Computed values

Formula  System  Theory  Remark  Result
substitutional Zn on an Hf site near the amorphous HfO₂/amorphous InGaZn₄O₇ interface  1.0 Å into the amorphous HfO2 from interface 1, at a site bonded to 5 O  TASK  one site in one model; a metastable level in HSE06; the glass itself may hold the carrier; the same calculation in HSE06 missed its lab check  +2/+1 trap level above the valence band edge of amorphous InGaZn₄O₇ 0.31 eV; +1/0 trap level above the valence band edge of amorphous InGaZn₄O₇ 0.13 eV; 0/-1 trap level above the valence band edge of amorphous InGaZn₄O₇ 0.66 eV; -1/-2 trap level above the valence band edge of amorphous InGaZn₄O₇ 0.48 eV
defect complex of an oxygen vacancy and an added nitrogen atom near the a-Al₂O₃/a-InGaZn₄O₇ heterointerface  2.2 Å into the amorphous InGaZn4O7 from interface 1  HISS  one site in one model; the passivant doesn't stay bonded at the defect; includes a wider rearrangement of the stack; the same calculation in HSE06 missed its lab check  +4/+3 trap level above the valence band edge of amorphous InGaZn₄O₇ 1.11 eV